{"formula": "LaPtO4", "sg": "P-1", "xc": "DFT-HSE06", "bulk elastic modulus [GPa]": 94}
{"formula": "Zn2Hg2SeTe3", "sg": "P3m1", "xc": "DFT-PBEsol", "remark": "without LO-TO splitting", "highest Γ-point phonon frequency [cm⁻¹]": 187}
{"formula": "Y2Fe4Si3Ge", "sg": "No. 38", "case": "under biaxial strain of -2.4% in the (001) plane", "xc": "HISS+SOC", "calculated VBM–CBM gap [eV]": 0.00}
{"formula": "inverse perovskite Sc3InN", "xc": "DFT-PBEsol", "lowest zone-centre optic mode frequency (negative when imaginary) [cm⁻¹]": 153.4}
{"formula": "KNa2Au3Sb2", "sg": "No. 166", "xc": "DFT-PBEsol", "volume per atom [Å^3/atom]": 25.5}
{"formula": "RbCsAg3AuSb2", "sg": "No. 8", "xc": "HISS+SOC", "remark": "doubtful", "hole eff. mass (directional harmonic avg.) [mₑ]": 0.412}
{"formula": "ordered Sr0.75Ca0.25Br2", "sg": "No. 139", "case": "uniaxially strained by +3% along [001]", "xc": "evGW0@PBEsol", "calculated VBM–CBM gap [eV]": 5.87}
{"formula": "tetragonal yttrium dicarbide", "case": "+2% (001) biaxial strain, out-of-plane dimension fixed", "xc": "WC+SOC", "mean density of states in a window of roughly ±0.2 eV centred on E_F [states/eV per atom]": 0.267, "Fermi velocity averaged over the Fermi surface [10⁵ m/s]": 9.060}
{"formula": "EuPdGe3", "sg": "I4mm", "xc": "SevenNet-l3i5 (machine-learned potential)", "enthalpy of formation [eV per atom]": -0.57}
{"formula": "Be2ZnHgS4", "sg": "P-42m", "case": "+1% biaxial strain in the (001) plane", "xc": "PET-OMAD-S (machine-learned potential)", "strain energy per atom [meV/atom]": 1.148, "avg. in-plane stress (+ = tension) [GPa]": 1.004}
{"formula": "CdHgZn2Se4", "sg": "P-42m", "xc": "DFT-PBEsol", "bulk elastic modulus [GPa]": 58}
{"formula": "RbK4CuO2Te", "sg": "P4/mmm", "xc": "DD-r2SCANH", "calculated VBM–CBM gap [eV]": 3.86}
{"formula": "InAlPBi", "sg": "No. 115", "xc": "DFT (LDA)", "bulk elastic modulus [GPa]": 57}
{"formula": "BaSn2Te3", "sg": "No. 164", "xc": "DFT-PBEsol", "enthalpy of formation [eV per atom]": -0.73}
{"formula": "WSTe", "sg": "No. 164", "xc": "r2SCAN+rVV10", "volumetric mass density [g cm⁻³]": 8.765, "mean nearest-neighbour (NN) spacing [angstrom]": 2.578, "unit-cell edge length a [angstrom]": 3.385, "length of lattice vector c [angstrom]": 13.12, "W-site bond length averaged over the 6 nearest neighbours [angstrom]": 2.578}
{"formula": "MgRuPdIn", "sg": "F-43m", "case": "-2.4% biaxial strain in the (111) plane", "xc": "PET-OMAD-S (machine-learned potential)", "volume per atom [Å^3/atom]": 15.3}